Calculated properties

We ran HSEsol+SOC on strontium lutetium oxide (SrLu$_{2}$O$_{4}$) in No. 63 and found that its theoretical bandgap energy is 4.57 eV.